With PBEsol+D3, we obtain for ordered CdSe0.375S0.125Te0.5 (P3m1) (remark: doubtful: it includes the strain energy of another functional's geometry) a mixing energy relative to Cd2SeTe and Cd2STe in the P3m1 structure of -0.557 meV per atom. With DFT (r2SCAN), we obtain for a (010) slab of calcium carbide-II (film thickness 6.1 Å) an ionisation energy of 5.1 eV. With DFT (PBEsol), we obtain for a neutral Si antisite on the N site (Si_N) in willemite-II silicon nitride (I-43d) (28 atoms per supercell) a cell spin magnetic moment of 1 μB and a largest local spin magnetic moment μ_spin of 0.233 μB. With DFT (PBEsol), we obtain for ordered Sn0.5GeSi3.5C (Cm) (remark: doubtful: the cell and its end members may not have kept one structure) a mixing energy relative to Ge3Si7C2 and Sn3Si7C2 in the Cm structure of 27.07 meV per atom. Calculations on a (001) slab of WGe2 (tungsten digermanide) (I4/mmm) (film thickness 4.1 Å) with DFT (PBEsol) yield a work function Φ of 4.6 eV. With DFT (PBE), we obtain for a (11-20) slab of FeNiTe2 (P-3m1) (film thickness 3.9 Å) (remark: doubtful) an electronic density of states near the Fermi level (within about 0.2 eV) of 0.813 states/eV per atom. Calculations on substitutional Al on the Zn site (Al_Zn) (site 3 of 3) in MgO6Zn5 (R3) (sublattice concentration 1/10) with DFT (PBE) yield a lattice parameter along the a axis of 5.690 Å, a unit-cell edge length c of 15.84 Å, a mean dopant–neighbour distance over the 4 closest atoms of 1.814 Å and a change in average atomic volume of -0.192 %. Calculations on substitutional As on the Te site (As_Te) (site 5 of 5) in BiGe2SbTe5 (R3m) (20% As substitution) with optB88-vdW yield a calculated HOMO-LUMO gap of 0.000 eV. Calculations on a (110) slab of Ni3Pd (Pmmm) (film thickness 8.3 Å) with DFT (PBEsol) yield a mean nearest-neighbour distance of 2.440 Å, a slab thickness between the outermost nuclei of 6.418 Å and a minimum nearest-neighbour distance of 2.382 Å. With DFT (LDA), we obtain for MgTe3Zn2 (Imm2) a calculated electronic band gap of 1.4 eV. Calculations on a 2D form of ordered BiBr0.5Cl2.5 with optB88-vdW yield a calculated electronic band gap of 3.3 eV. Calculations on a neutral Ga vacancy (site 1 of 3) in Ga3Al3P2As4 (P3m1) (36-atom cell) with DFT (PBEsol) yield a mean radial displacement of the defect's first coordination shell (positive outward) of -0.324 Å and a maximum host-atom displacement of 0.361 Å. Calculations on a (11-20) slab of ScSe2Tl (R-3m) (film thickness 5.9 Å) with DFT (PBEsol) yield an ionisation energy of 4.4 eV. With PET-OMat-S (machine-learned potential), we obtain for substitutional I on the Se site (I_Se) (next to 3 W) in S2Se2TaW (P3m1) (sublattice concentration 1/8) (remark: doubtful: it includes the strain energy of another functional's geometry) a substitution energy of 1.6 eV. Experimentally, AlAs (F-43m) has an electron affinity of 3.5 eV (300 K). Calculations on a (11-20) slab of WZ aluminum arsenide (film thickness 8.1 Å) with RPBE yield a CBM depth below vacuum of 3.5 eV. With DFT (r2SCAN), we obtain for substitutional In on the Al site (In_Al) in AlSiSr (P-6m2) (sublattice concentration 1/8) a substitution energy of 0.2 eV. With DFT (r2SCAN), we obtain for ordered Sn0.375Si0.125Ge0.5 (R3) an electronic density of states near the Fermi level (within about 0.4 eV) of 0.275 states/eV per atom and a mixing energy relative to Sn3Ge5 and Sn3Si5 in the R3 structure of -7.744 meV per atom. With PET-OMAD-S+D3(BJ) (machine-learned potential), we obtain for ordered W0.5Mo0.5S2 (C2/m) an average volume per atom of 16 A^3/atom. Calculations on HgNa6Sb (P-6m2) with DFT (PBEsol) yield a lattice parameter along the a axis of 6.863 Å and a unit-cell edge length c of 5.443 Å. Calculations on a 2D form of ordered InTe0.5Se0.5 (R3m) (2 ML) with PBE+D4 (remark: doubtful) yield an ionisation energy of 5.1 eV. With DFT (r2SCAN), we obtain for a 2D form of HfSTe (remark: doubtful) a work function Φ of 4.7 eV. With DFT (PBEsol), we obtain for the (010) surface of LaAu (Cmcm) (11.4 Å film) a specific surface energy of 0.8 J m-2. With DFT (PBE), we obtain for a (100) slab of ordered In0.5Ga0.5As0.5Sb0.5 (Pmm2) (film thickness 19.7 Å) a CBM depth below vacuum of 4.4 eV. Calculations on a (110) slab of ordered PtCd0.5Zn0.5 (P4/mmm) (film thickness 4.1 Å) with DFT (r2SCAN) yield a mean nearest-neighbour distance of 2.699 Å, a slab thickness between the outermost nuclei of 2.429 Å and a minimum nearest-neighbour distance of 2.632 Å.